DFT results

CuZrS2 [P3m1, No. 156] by DFT-r2SCAN => volume 18 Å³/atom
Zr5Sn4 [P63/mcm, No. 193] by DFT-r2SCAN => volume 22 Å³/atom
Ga(NH3)I3 [R3, No. 146] by r2SCAN+D4 => volume 28 Å³/atom
PbAuTe3 [R3m], no spin by optB86b-vdW => volume 29 Å³/atom